compound	case	method	remark	(+4/+3) level relative to the valence band maximum [eV]	(+4/+3) level's depth below the conduction band minimum [eV]	(+3/+2) level relative to the valence band maximum [eV]	(+3/+2) level's depth below the conduction band minimum [eV]
β-carborundum	Ba(C)	r²SCAN with HSE06 band edges	an unsure finite-size correction	0.79	1.44	1.11	1.12